First-principles data

r2SCAN gives the hexagonal GeSi(0001) surface (P$\bar{6}$m2) (H-terminated 19.4 Å slab) a film thickness t between the outermost non-hydrogen atom centers of 16.85 Å and a shortest distance between non-H atoms of 2.365 Å.
PBE gives the hexagonal-diamond germanium(11$\bar{2}$0) surface (P6$_3$/mmc) (H-terminated 6.1 Å slab) a film thickness t between the outermost non-hydrogen atom centers of 3.950 Å and a shortest distance between non-H atoms of 2.464 Å.
PBEsol gives the (10-11) surface of R8 Si (R-3) (5.8 Å film, hydrogen-capped) a film thickness t between the outermost non-hydrogen atom centers of 4.750 Å and a shortest distance between non-H atoms of 2.323 Å.
PBEsol predicts that the orthorhombic Ge$_4$SiSn(100) surface (Imm2) (H-terminated 8.2 Å slab) has a film thickness t between the outermost non-hydrogen atom centers of 6.242 Å and a shortest distance between non-H atoms of 2.392 Å.
PBEsol gives the rhombohedral GeSiSn$_2$(11$\bar{2}$0) surface (R3m) (H-terminated 6.4 Å slab) a film thickness t between the outermost non-hydrogen atom centers of 4.258 Å and a shortest distance between non-H atoms of 2.579 Å.
PBEsol predicts that the (100) surface of SnGeSi (Imm2) (8.2 Å film, hydrogen-capped) has a film thickness t between the outermost non-hydrogen atom centers of 6.442 Å and a shortest distance between non-H atoms of 2.387 Å.
PBEsol gives the orthorhombic Ge$_2$SiSn(100) surface (Pmn2$_1$) (H-terminated 6.2 Å slab) a film thickness t between the outermost non-hydrogen atom centers of 4.196 Å and a shortest distance between non-H atoms of 2.383 Å.
PBEsol predicts that the tetragonal CSi$_5$(100) surface (I$\bar{4}$m2) (H-terminated 5.4 Å slab) has a film thickness t between the outermost non-hydrogen atom centers of 3.853 Å and a shortest distance between non-H atoms of 1.897 Å.